{"compound": "Na8Si7O18", "space_group": "No. 166", "method": "the RPA on the volume (on PBEsol's orbitals)", "RPA equilibrium volume [Å³/atom]": 11.23}
{"compound": "Li2Sc(HPO4)(PO4)", "space_group": "P21", "method": "the RPA on the volume (on r2SCAN's orbitals)", "RPA equilibrium volume [Å³/atom]": 10.58}